tetragonal VW8(1 1 0) surface in I4/mmm, no. 139, 19.9 Å thick layer by HSEsol → work function 4.97 eV
monoclinic PbSnS2(0 1 0) surface in C2/m, no. 12, 6.2 Å thick layer by HSE → conduction band minimum below the vacuum level 3.53 eV
orthorhombic Ag7Al in Immm, no. 71 by GGA-PBEsol → DOS near EF (about ±0.4 eV) 0.275 states/eV per atom
trigonal Y3AgAl3Ge2 in P31m, no. 157 by DFT-LDA → DOS near EF (about ±0.4 eV) 0.424 states/eV per atom
CoTeI in Pmmn, sheet, 1 layer by PBEsol+DMFT → largest screened d-shell local moment in the paramagnetic phase 0.190 Bohr magnetons, highest instantaneous on-site magnetic moment of the d electrons 1.355 Bohr magnetons, quasiparticle mass renormalization 1.575
GaAlS3 in Pnma, (010) surface, 3.6 Å film by HISS → ionisation energy 7.72 eV
Y2I3 in C2/m, neutral Y vacancy (9-fold site), 30-atom cell by MS0 → total magnetic moment per cell 3 Bohr magnetons, maximum local spin moment 0.558 Bohr magnetons
monoclinic BaIn3Bi2(0 0 1) surface in C2/m, no. 12, 7.9 Å thick layer by GGA-PBEsol (remark: doubtful) → DOS near EF (about ±0.2 eV) 0.399 states/eV per atom